Calculated properties

When Pb8MnGe7F48 (P-1) is calculated with PBE0, the V/N is 16.3 Å³/atom.
When Ag8GaAl2 (C2/m) is calculated with r²SCAN, the V/N is 16.7 Å³/atom.
When Hf6N5 (C2/m) is calculated with r²SCAN, the V/N is 12.6 Å³/atom.
We ran r²SCAN on VW23Rh48 (Pm) and found that its V/N is 14.2 Å³/atom.